* ordered Cd0.6Hg0.4S [R3m, no. 160]: DFT (PBEsol) calculated direct band gap 0.149 eV
* GeClF [Pnma, no. 62]: HSE06 hybrid DFT calculated direct band gap 3.924 eV